Rh2CoAl4 (P4/mmm), Ir_Rh defect (site 1 of 2), substituted fraction x = 1/8
functional: DFT (PBEsol)
near-Fermi-level density of states (DOS, window half-width ≈ 0.4 eV): 0.455 states/eV per atom

Si7C3Ge4 (P1), Ga_Si defect (site 6 of 7), substituted fraction x = 1/14
functional: mBEEF
near-Fermi-level density of states (DOS, window half-width ≈ 0.4 eV): 0.074 states/eV per atom

PtCu3 (C2/m), V_Cu^0 defect (site 2 of 3), supercell of 32 atoms
functional: r2SCAN+D3(BJ)-ATM
near-Fermi-level density of states (DOS, window half-width ≈ 0.4 eV): 0.327 states/eV per atom

Mg14CuAl (P-6m2), Al_Mg^0 defect (next to 1 Al, 1 Cu and 10 Mg), supercell of 48 atoms
functional: DFT (PBEsol)
near-Fermi-level density of states (DOS, window half-width ≈ 0.4 eV): 0.363 states/eV per atom

In2GaTe2Se (I4mm)
functional: SCAN
near-Fermi-level density of states (DOS, window half-width ≈ 0.4 eV): 0.413 states/eV per atom

Ti2SiMoC4 (P3m1)
functional: SG4
near-Fermi-level density of states (DOS, window half-width ≈ 0.4 eV): 0.302 states/eV per atom

hcp Ru (P63/mmc), Be substituting for Ru, 1 in 36
functional: N12
near-Fermi-level density of states (DOS, window half-width ≈ 0.4 eV): 0.870 states/eV per atom

RhCoNiAl (I-4m2), neutral Rh vacancy, 32-atom cell
functional: r2SCAN+rVV10
near-Fermi-level density of states (DOS, window half-width ≈ 0.4 eV): 0.700 states/eV per atom
spin polarization near EF: -52.37 %
total spin magnetic moment of the cell: 20.74 Bohr magnetons
highest spin moment of any atom: 1.905 Bohr magnetons